First-principles data

1. 4H-SiC (space group P63mc), vanadium (V, which isn't a vacancy) on Si's site next to a vacancy of C, on the hexagonal site of C and the hexagonal site of Si, net spin 1 μB at charge +2 and 2 μB at charge +1, in a metastable form at charge +2: HSE06 mass-weighted displacement ΔQ between the charge states (+2/+1) 0.97 amu^½ Å, largest displacement of an atom between the charge states (+2/+1) 0.10 Å
2. interstitial O near the interface of SiO2 on Si(110), 1.2 Å into the Si from interface 2, bonded to 2 Si at charge 0, bonded to 2 Si at charge -2, Fermi level at the VBM of Si, against O2 molecules: r2SCAN (remark: one site in one model; its rebonding leaves an atom further out short of a bond; not checked against measurements) formation energy (charge -2) 0.46 eV
3. the gas-phase ion-pair formation e⁻ + Mo(MeCp)(NO) → Mo(MeCp)⁺ + NO⁻ + e⁻: CCSD(T)//ωB97X-D3(BJ) (remark: not checked against measurements; some of this molecule's thresholds have a large triples correction; a ground state's spin is unsure; spin-contaminated) thermochemical threshold energy at 0 K 9.22 eV
4. amorphous SiO2 with 1.4 free OH per nm², etch step (*O)3Si(OH) + HF(g) + HF(g) → (*O)3SiF + HF(g) + H2O(g) (HF replacing OH, with a second HF as the proton's relay), at the Si that starts bonded to O at 1.62, O at 1.64, O at 1.64 and O at 1.66 Å, whose 1.62 Å bond breaks, 1.45 nm² cell: HSE06-D3(BJ)//r2SCAN+rVV10 with a ωB97M-V cluster correction (remark: r2SCAN+rVV10 missed its lab check on barriers; one patch of a glass that a learned potential made; one site of one small amorphous model; other bonds change too; the surface is metastable, as it has a lower form) activation barrier (from the adsorbed state) 1.04 eV
5. gas-phase protolysis Ti(CH3)2Cp2 + HCl → Ti(CH3)2CpCl + CpH: ωB97M-V//ωB97X-D3(BJ) (remark: this method missed its lab check on activation energies; a lower saddle may exist) activation enthalpy at 298 K (from separated reactants, singlet path) 137.2 kJ/mol
6. clean wz-ZnO(101̄0) surface, ordered monolayer of the carboxylic acid C12H24O3 (R-COOH → RCOO* + H*, R = 11-hydroxyundecyl, H* on a surface anion), packing density 4.47 molecules/nm², 3 per supercell: rev-vdW-DF2 (remark: this kind of calculation missed its lab check; such changes were mostly too negative) change in work function on coating (the step in the vacuum level, with no band bending) -0.90 eV
7. the gas-phase reaction Ru(cyclo[CHCHCHCHN])(EtCp) + SiH(OSiH3)3 → RuH(cyclo[CHCHCHCHN]) + Si(OSiH3)3(cyclo[C(CH2CH3)CHCHCHCH]), second reactant: a molecular model of a hydride; surface modeled: silica: transition-state theory with Eckart tunneling on ωB97M-V//ωB97X-D3(BJ) (remark: not checked against measurements; in ωB97M-V at 300 °C it's limited by the products' separation, so only an upper bound) log10 of the reaction probability per collision (100 °C, high-pressure limit) -45.6, log10 of the reaction probability per collision (200 °C, high-pressure limit) -35.8, log10 of the reaction probability per collision (300 °C, high-pressure limit) -29.4, log10 of the reaction probability per collision (400 °C, high-pressure limit) -25.1
8. clean rutile SnO₂(110) slab, ordered monolayer of the carboxylic acid C5H10O2 (R-COOH → RCOO* + H*, R = butyl, H* on a surface anion), packing density 2.33 molecules/nm², 1 per supercell: BEEF-vdW on rev-vdW-DF2 geometries (remark: not checked against measurements; sensitive to the slab's thickness) reaction energy per molecule (from the uncoated surface and the gas, negative if favourable) -2.48 eV